DFT results

Task: estimate the r2SCAN meta-GGA result for AuKCsAs (Ama2) (remark: without LO-TO splitting).
Answer: maximum zone-center phonon frequency (no LO-TO splitting) 205 cm^-1

Q: What does HSE06 hybrid DFT give for RbCl2 (I4/mmm)?
A: The lowest optical phonon frequency at Γ (imaginary shown as negative) is 29.06 cm^-1.

Q: What does DFT (PBEsol) give for GaScN2 (P3m1) (-4.5% uniaxial strain along [1-100], other dimensions held)?
A: The lowest optical phonon frequency at Γ (imaginary shown as negative) is 133.4 cm^-1.

Task: estimate the DFT (PBEsol) result for MgYNi2Si2 (P-3m1).
Answer: bulk resistivity at room temperature 21.4 micro-ohm cm